Simulation summary

compound	system	method	¹⁴N HFC principal value Aii (lowest in magnitude) [MHz]	¹⁴N principal hyperfine coupling constant (middle by magnitude) [MHz]	¹⁴N hyperfine A-tensor eigenvalue with the largest absolute value [MHz]	core-polarization contribution to the ¹⁴N isotropic hyperfine coupling constant [MHz]
beta-silicon nitride	complex of a N monovacancy and a Si antisite on the N site, charge -3, spin 1/2, on the N site with 3 Si at a mean 1.74 Å and the N site with 3 Si at a mean 1.74 Å, about C1 symmetry, nucleus: N with 3 Si at 1.71 to 1.86 Å, 1.86 Å from the atom with the most spin	HSE	49.3	49.6	56.6	-1.40